First-principles data

At the optB88-vdW//r2SCAN+rVV10 level, the reaction O-H* + TiBr4 → O-TiBr3* + HBr on OH-terminated amorphous SiO2 (4.1 OH nm⁻²) (simulation cell cross-section 1.45 nm²) (remark: r2SCAN+rVV10 missed its lab check on barriers; a higher saddle may lie on the way; a lower path may exist; one patch of a glass that a learned potential made; the adsorbed and transition states count from slightly different forms of the surface; the slab has a lower form) shows a transition-state energy relative to the adsorbed state of 0.52 eV.
At the r2SCAN-D4/SMD//B3LYP-D4 level, aqueous Si-N bond scission in Si(OH)F2-NHSiH3 (a cluster representing silicon nitride) by HF in the presence of H3O⁺ (reactants plus 3 explicit H2O, preformed etchant complex conc. 1 M, associative mechanism) (remark: this method missed its lab check; in ωB97M-V/SMD it lies below a neighboring minimum, so is no barrier from that side) shows a TS2 free energy vs. free reactants (2 H transfers, 25 °C) of 10.3 kJ mol⁻¹.
According to PBE0-D3(BJ), the gas-phase reaction Ta(N(CH3)2)5 → Ta(CH3NCH2)(N(CH3)2)3 + HN(CH3)2 (remark: not checked against measurements) has a ΔH_298K of reaction of 92.1 kJ mol⁻¹ and a reaction entropy at 298 K and 1 bar of 204 J/(mol K).
According to scalar-relativistic LDA, the carbon–strontium neutral-atom pair in isolation (lowest electronic state found, relative to the separated-atom limit) (remark: not checked against measurements) has an interaction energy ΔE_int at 0.9 Å of 65.83 eV, an interaction energy ΔE_int at 1 Å of 38.87 eV, an interaction energy ΔE_int at 1.1 Å of 22.80 eV, an interaction energy ΔE_int at 1.2 Å of 13.28 eV, an interaction energy ΔE_int at 1.3 Å of 7.552 eV and an interaction energy ΔE_int at 1.4 Å of 3.996 eV.
According to DFT-LDA, lanthanum-doped wurtzite Al0.67Sc0.33N (8.33% of cation sites) ((0001) film, biaxial strain ε = -2%, one quasi-random cation arrangement in an Al28Sc16La4N48 cell) (remark: the same calculation in r2SCAN+rVV10 missed its lab check) has a k_t² of 13.5 %.
According to r²SCAN, SiGe (space group F-43m) doped with 3.7×10²⁰ cm⁻³ Sn occupying 1.56% of the Ge sublattice (ordered alloy, neutral dopants in a periodic supercell, undoped r2SCAN lattice parameters, -43m site symmetry) (remark: not checked against measurements) has a mean nearest-neighbour distance of tin of 2.531 Å, a distance of Sn from the ideal lattice position of 0.00 Å and an average nearest-neighbor distance of the replaced atom in the undoped crystal of 2.402 Å.
At the GGA-PBEsol level, the Σ65 (740)[001] symmetric tilt grain boundary in fcc Ir (remark: not checked against measurements) shows a work of separation per unit area of 5.00 J m⁻².
At the PBE0-D3(BJ)//ωB97X-D3(BJ) level, the gas-phase dissociative electron attachment e⁻ + AlF3(CO) → AlF2(CO)⁻ (as loosely held pieces) + F (remark: not checked against measurements) shows an Eth (thermochemical, 0 K) of 4.98 eV.
According to PBE0-D3(BJ) on r2SCAN+rVV10 geometries, the reaction Si-N + HBr → Si-Br + H-N of one molecule with one Si-N bond in hydrogenated amorphous silicon carbonitride (a-SiCN:H, 39 at.% H, Si36N22C28H54 cell) (one reaction site chosen for a low transition state: 1.76 Å bond, attacked Si with 1 H, 1 N and 2 C nearest neighbors, leaving N 3-fold coordinated by Si at 112° and 128° to the bond) (remark: barely checked against measurements; the glass is a bond-switching model; probably about 0.2 eV too low, to judge by coupled cluster on molecules; the molecule is no longer intact at the start; a higher saddle may lie on the way) has a barrier height from the molecule's lowest-energy configuration adjacent to the bond of 0.71 eV.
According to optB88-vdW//rev-vdW-DF2, the reaction Al(N(CH3)3)* → Al* + N(CH3)3* on W(110) (remark: this method puts whole depositions too far uphill) has a reaction energy at infinite separation of the adsorbed species of 0.30 eV.
According to a collision-limit estimate on CCSD(T)//PBE0-D3(BJ), the gas-phase reaction SiCl2(C2H4) → SiCl2 + C2H4 (remark: not checked against measurements) has an upper-bound log10 k(p→∞) at 200 °C, with k in s⁻¹ of 8.4, an upper-bound log10 k(p→∞) at 300 °C, with k in s⁻¹ of 10.2 and an upper-bound log10 k(p→∞) at 400 °C, with k in s⁻¹ of 11.3.
At the DFT-LDA level, a (001) superlattice of perovskite SrTiO3 and CaZrO3 (1 and 1 cation planes in turn, stress-free) (remark: not checked against measurements) shows an excess energy over a mechanical mixture of 0.5 perovskite SrTiO3 and 0.5 perovskite CaZrO3 of 150.3 meV per formula unit.
According to HISS, V_O + 2 H near the a-Al2O3/a-InGaZn4O7 interface (within non-crystalline Al2O3, 1.9 Å from interface no. 1) (remark: one site in one model; a lower structure may be missing; not checked against measurements) has an E_bind(2 H) referenced to free atoms, positive for binding, q = +2 for both initial and final states of 4.29 eV and an Eb relative to 2 free H atoms (positive if bound), EF at the CBM of a-InGaZn4O7 of 4.29 eV.
At the harmonic transition-state theory on optB88-vdW//rev-vdW-DF2 level, the reaction CH3CH2CH2* → CH3CH2CH* + H* on Al/Sc-terminated Al3Sc(111) (remark: the same calculation in rev-vdW-DF2 missed its lab check on barriers) shows a log10 of the forward rate coefficient in s⁻¹ at 200 °C of 4.3, a log10 of the forward rate coefficient in s⁻¹ at 300 °C of 5.8, a log10 of the forward rate coefficient in s⁻¹ at 400 °C of 6.9 and a log10 of the reverse rate constant in s⁻¹ at 300 °C, per site at unit coverages of 1.7.
According to r2SCAN+rVV10, CO adsorption on GaN(0001) covered by OH on 0.75 and H2O on 0.25 of the top Ga atoms (coverage 0.95 per nm², reacted: CHO2 (with OH from the surface, on Ga)) (remark: not checked against measurements; the slab has an unscreened polarization field; the surface is metastable, as it has a lower form; other products may be lower) has a reactive adsorption energy E_ads vs. gas-phase adsorbate (more negative = stronger binding) of -1.07 eV.
At the r2SCAN ΔSCF on r2SCAN+rVV10 geometries level, an N atom (in C9H17HfN2; bonded to 2 C and Hf; accepting an H bond from N; one of 2 alike) of the adsorbed product of the step N-H* + HfCp(NMe2)3 → N-Hf(C5H5)(NMe2)2* + HNMe2 on (0001) surface of β-Si3N4 with NH2 and NH coverages of 6.0 and 6.0 nm⁻² (0.67 nm⁻² coverage) (remark: its lab check passed, but had no case like this; the product may have lower forms) shows a N 1s binding energy (referenced to the vacuum level of the adsorbate-free surface, calibrated to one measured line) of 401.99 eV, a N 1s binding energy shift relative to the substrate peak of 1.57 eV, an initial-state contribution to the N 1s core-level shift relative to the substrate peak of 1.30 eV and a N 1s core-level shift from the substrate line (final-state part only) of 0.27 eV.
At the transition-state theory on ωB97M-V//PBE0-D3(BJ) with Lindemann falloff level, the gas-phase reaction Al(CH2CHCH2)I2 → AlI + CH2CHCH2I (remark: this method missed its lab check on main-group rates; the saddle lies below the separated products; a bond opens before this saddle, over an unknown barrier) shows a log10 of the upper limit to the rate constant in s⁻¹ at 300 °C in 100 Pa of N2 of -9.7.
At the B2GP-PLYP-D3(BJ)//ωB97X-D3(BJ) level, the ionizing electron–In(OH)2 collision producing In(OH) + OH⁺ + 2e in the gas phase (remark: not checked against measurements) shows an Eth (thermochemical, 0 K) of 14.59 eV.
At the harmonic transition-state theory on r2SCAN+rVV10//rev-vdW-DF2 level, the reaction AlCl2* → AlCl* + Cl* on Rh(111) (remark: the same calculation in rev-vdW-DF2 missed its lab check on barriers; the slab's lower magnetic state isn't used) shows a log10 of the forward rate coefficient in s⁻¹ at 200 °C of 10.7, a log10 of the forward rate coefficient in s⁻¹ at 300 °C of 11.0, a log10 of the forward rate coefficient in s⁻¹ at 400 °C of 11.2 and a log10 of the reverse rate constant in s⁻¹ at 300 °C, per site at unit coverages of 8.9.
According to HSE, a •C≡Si3 center with H added close to the SiO2/4H-SiC{0001} interface (0.9 Å from the SiO2/4H-SiC(000-1) C-face interface (interface 2), on the 4H-SiC side) (remark: one site in one model; a lower structure may be missing; this method missed its lab check) has a hydrogen binding energy (positive when bound, relative to the free atom) for a charge-conserving reaction at q = 0 of 4.43 eV, a hydrogen binding energy referenced to the isolated atom (εF = E_VBM of 4H-SiC, positive if favorable) of 4.43 eV, a H removal energy referenced to the free atom at EF = (Ec + Ev)/2 of 4H-SiC (positive if bound) of 4.43 eV and an energy gain on capture of a neutral H atom from vacuum (Fermi level at the 4H-SiC conduction-band minimum, positive if exothermic) of 3.16 eV.
At the PW6B95-D3(BJ)//ωB97X-D3(BJ) (ωB97X-V for some structures) level, the reactant complex of the gas-phase ligand exchange MoOF4 + AlH(CH3)2 → MoH(O)F3 + Al(CH3)2F (singlet) (remark: not checked against measurements) shows an enthalpy relative to the separated reactants at 298 K of -66.1 kJ mol⁻¹.
At the r2SCAN ΔSCF level, a Zn atom (neighbours O at 1.94, 2.05 and 2.09 Å; H at 1.54 Å; nearest metal Ga at 2.70 Å; 1.54 Å from the defect) at an O vacancy holding one H (charge -1; as H on metal; the missing O was bonded to 2 In and 2 Zn; nearest metals In at 1.7 Å, Zn at 1.8 Å, In at 2.1 Å, Zn at 2.3 Å and Ga at 3.4 Å) in low-density amorphous InGaZnO4 (5.24 g/cm³) (remark: not checked against measurements; a learned potential made the glass; it may ionize in a larger cell; metals trap two of the electrons, and in HSE06 such forms are almost never as stable as charge +1; without the cell's charged background, about 0.2 eV higher per unit of positive charge) shows a core-electron binding energy shift ΔCEBE of Zn 2p from the Zn mean in the defect-free film of -0.53 eV.
According to PBE0-D3(BJ)/SMD//B3LYP-D4 with no outer waters, the aqueous conversion of [Hg(C3H4N2)(H2O)5]²⁺ (distorted octahedral, singlet, ligand bound by 1 ring N, protonated at ring N) to [Hg(C3H4N2)(H2O)4]²⁺ (square pyramidal, singlet, ligand bound by 1 ring N, protonated at ring N) (balanced by liquid water; ligand, in any protonation state: pyrazole) (remark: not checked against measurements) has a standard free energy change ΔG° at 25 °C of -8.5 kJ mol⁻¹.
According to r2SCAN with half a core hole, an O atom (neighbours Zn at 1.98 Å (which has 4 O), In at 2.05 Å (4 O), Zn at 2.10 Å (4 O), In at 2.12 Å (6 O)) in amorphous oxide with a metal composition of In:Ga:Zn = 2:1:2 (quenched structure 2, no defects, broadening of 1 eV, energy axis shifted so the ZnO peak matches experiment) (remark: such values missed their lab check; a learned potential made the glass) has an oxygen K-edge photoabsorption onset (defined by σ reaching 0.25 Mb) of 531.41 eV, a center of gravity of the O K-edge absorption from 528 to 548 eV of 539.04 eV, an energy position of peak 1 of 3 in the O K-edge X-ray absorption near-edge structure of 534.0 eV, an E_peak (O K-edge XAS, 2nd of 3 peaks) of 537.6 eV and an E_peak (O K-edge absorption, peak 3 of 3) of 540.2 eV.